First-principles data

At the r²SCAN level, ScAlN2 (P4/mmm) shows an elastic constant C33 of 409.2 GPa and an elastic constant C44 of 218.4 GPa.

At the r²SCAN level, SnCuPF (P4/mmm) shows an elastic constant C33 of 326.7 GPa, an elastic constant C44 of 23.20 GPa, a Poisson's ratio (Voigt–Reuss–Hill average) of 0.275, a polycrystalline P-wave velocity of 4.907 km s⁻¹, a transverse elastic wave velocity in the polycrystal of 2.735 km s⁻¹ and a Debye temperature (elastic) of 351.7 K.

According to PBEsol, collapsed tetragonal LaFe2As2 (I4/mmm) has an elastic constant C33 of 102.1 GPa, an elastic constant C44 of 84.11 GPa, a Poisson's ratio (Voigt–Reuss–Hill average) of 0.268, a polycrystalline P-wave velocity of 4.998 km s⁻¹, a transverse elastic wave velocity in the polycrystal of 2.816 km s⁻¹ and a Debye temperature (elastic) of 365.1 K.

At the r²SCAN level, In2AlSb3 (P3m1) shows an elastic constant C33 of 92.24 GPa, an elastic constant C44 of 22.33 GPa, a Poisson's ratio (Voigt–Reuss–Hill average) of 0.273, a HV (empirical estimate) of 3.824 GPa, a polycrystalline P-wave velocity of 3.958 km s⁻¹ and a transverse elastic wave velocity in the polycrystal of 2.212 km s⁻¹.

According to r2SCAN+rVV10, 2H-WTe2 (P63/mmc) has an elastic constant C33 of 44.38 GPa, an elastic constant C44 of 19.09 GPa and a Poisson's ratio (Voigt–Reuss–Hill average) of 0.182.

At the PBE+D3 level, Cd1 S1 Se1 Zn1 (P3m1, trigonal) shows an elastic constant C33 of 120.2 GPa, an elastic constant C44 of 16.19 GPa, a Poisson's ratio (Voigt–Reuss–Hill average) of 0.368, a polycrystalline P-wave velocity of 4.235 km s⁻¹, a transverse elastic wave velocity in the polycrystal of 1.934 km s⁻¹ and a Debye temperature (elastic) of 226.3 K.

At the LDA level, I4 Pb1 Sn1 (R-3m, rhombohedral) shows an elastic constant C33 of 23.30 GPa, an elastic constant C44 of 7.55 GPa and a Poisson's ratio (Voigt–Reuss–Hill average) of 0.291.

According to PBE+D3(BJ), I1 Mg2 P1 (R3m, rhombohedral) has an elastic constant C33 of 36.62 GPa, an elastic constant C44 of 5.61 GPa and a Poisson's ratio (Voigt–Reuss–Hill average) of 0.338.

According to PBE+D3, CdZnS2 (P3m1) has an elastic constant C33 of 121.1 GPa and an elastic constant C44 of 19.21 GPa.

According to LDA, Y3AlN4 (R-3m) (on the lattice of Y3ScN4) has an elastic constant C33 of 339.9 GPa and an elastic constant C44 of 86.75 GPa.

At the r²SCAN level, delafossite CuScO2 (R-3m, rhombohedral) shows an elastic constant C33 of 395.3 GPa, an elastic constant C44 of 20.85 GPa, a Poisson's ratio (Voigt–Reuss–Hill average) of 0.352, a polycrystalline P-wave velocity of 6.857 km s⁻¹, a transverse elastic wave velocity in the polycrystal of 3.279 km s⁻¹ and a Debye temperature (elastic) of 470.4 K.

According to PBEsol, ordered Sn0.5Si0.5O2 (I-4, tetragonal) has an elastic constant C33 of 33.69 GPa, an elastic constant C44 of 11.64 GPa, a Poisson's ratio (Voigt–Reuss–Hill average) of 0.228, a polycrystalline P-wave velocity of 3.324 km s⁻¹, a transverse elastic wave velocity in the polycrystal of 1.973 km s⁻¹ and a Debye temperature (elastic) of 248.8 K.